Calculated properties

Task: estimate the PW91 result for Ni4InGe (space group P-6m2).
Answer: calculated electronic band gap 0.00 eV